We ran rev-vdW-DF2 on Mg substituted for one Si atom 0.3 Å below the Si-terminated C49-TiSi2(021) surface (axes a < c < b) (remark: the real surface would probably be partly covered by its own adatoms) and found that its perpendicular height of magnesium measured from the outermost atoms of the clean surface is 0.15 Å, its deviation of the magnesium atom from the regular lattice position is 0.51 Å, its r(Mg–nearest Si) is 2.82 Å, its r(Mg–nearest Ti) is 2.91 Å, its Mg Bader charge is 1.18 e and its max. host atom displacement is 0.15 Å.